r2SCAN gives Ca₂Rh₅GeSi₂ in P4/mbm a width of the photon-energy range with hyperbolic dispersion of 0.00 eV and an absorptive part ε_2 of the interband dielectric function averaged from 800 to 2500 nm of 28.
r2SCAN+rVV10 gives K₄NaCuAs₂ in P6₃/mmc an occupation n_3p per K atom of 6.0, a centroid of the occupied K 3p PDOS (E_VBM = 0) of -14.82 eV, an occupation n_3d per Cu atom of 9.8, a centroid of the occupied Cu 3d PDOS (E_VBM = 0) of -2.18 eV, an occupation n_4s per As atom of 1.8 and a centroid of the occupied As 4s PDOS (E_VBM = 0) of -9.44 eV.